Computed values

Task: estimate the r2SCAN+rVV10 result for one He atom on free-standing monolayer 1H-MoTe2 with one Te vacancy in the upper face (at the transition state for passing through).
Answer: ω<sub>max</sub> of the guest (harmonic, fixed sheet) 677 1/cm, guest harmonic frequency ω (mode 2 in descending order, sheet held rigid) 605 1/cm and imaginary frequency ν<sub>i</sub> of the reaction-coordinate mode (fixed membrane) 397 1/cm